According to MACE-MPA-0 (machine-learned potential), Cd2MgZn3O6 (cadmium magnesium zinc oxide) (Cm, No. 8) has a transverse wave speed cT in a polycrystalline solid of 2.369 km s⁻¹ and a θD from the mean sound velocity of 332.5 K.
At the PET-OMAD-S (machine-learned potential) level, HfIrGe (hafnium iridium germanide) (Pnma, No. 62) shows a volume of 16.2 Å³/atom.
At the PBEsol level, N at the O position (site 3 of 3) in beta-lithium phosphate (substituted fraction x = 1/16) shows a net spin magnetisation per cell of 0.999 Bohr magnetons and a maximum local spin moment of 0.518 Bohr magnetons.
At the LDA level, vanadium at the Al position in chalcopyrite silver aluminum telluride (substituted fraction x = 1/8) (remark: doubtful: it includes the strain energy of another functional's geometry) shows an energy of substitution of 1.68 eV.
At the HSE12s level, the (100) surface of Pb4CdS5 (Immm) (8.2 Å film) (remark: doubtful: it includes the strain energy of another functional's geometry) shows a specific surface energy of 0.28 J/m2.
According to HSE06, the (11-20) surface of MgCdSSe (P3m1) (4.2 Å film) has a conduction band minimum below the vacuum level of 3.24 eV.
At the SevenNet-l3i5 (machine-learned potential) level, neutral In on the Ti site in Ti6PtIn intermetallic (Pm-3, No. 200) (32 atoms per supercell, pure elements as reference) shows a formation enthalpy of 0.37 eV.
At the PBEsol level, Al substituting for Zn (next to 8 Sc and 6 Zn) in Sc5FeZn4 (P4/mmm) (1 in 16) shows an energy of substitution of -0.16 eV.
According to PBEsol, a neutral Ni vacancy in Y2Ni3Cu (P63/mmc) (36-atom cell, from the pure elements) has a formation enthalpy of 2.17 eV.
According to r2SCAN, the (101) surface of MnRh5In4 (P4/mmm) (9.3 Å film) has a work function of 3.83 eV.
According to PBEsol+DMFT, SrRhO4 (strontium rhodium oxide) (C2/c, No. 15) has a largest screened d-shell local moment in the paramagnetic phase of 0.513 Bohr magnetons, a largest instantaneous d-electron local moment of 1.602 Bohr magnetons and a m*/m_band of 1.319.
According to r2SCAN, Ge at the S position in 1T-niobium disulfide (substituted fraction x = 1/18) has a N(E) within ~0.4 eV of EF of 0.502 states/eV per atom.
At the mBEEF level, the (110) surface plane of Cr3Si4 (chromium silicide) (I4/mmm, No. 139) (10.7 Å thick film) (remark: doubtful: it includes the strain energy of another functional's geometry) shows a specific surface energy of 1.92 J/m2.
According to r2SCAN, Mg3RuPd2Sn3 intermetallic (P-62m, No. 189) has a cell length a of 7.569 Å, a cell parameter along the c axis of 3.366 Å, a crystal density of 7.388 g/cm^3, an average nearest-neighbor distance of 2.777 Å and a minimum atomic pair distance r_min of 2.706 Å.
At the SevenNet-0 (machine-learned potential) level, Ti3MoCu2 (P4/mmm) (remark: without LO-TO splitting) shows a highest Γ-point phonon frequency of 200 cm^-1.
According to PBEsol, the (001) surface of Rh4Co (C2/m) (16.8 Å film) has a specific surface energy of 2.72 J/m2.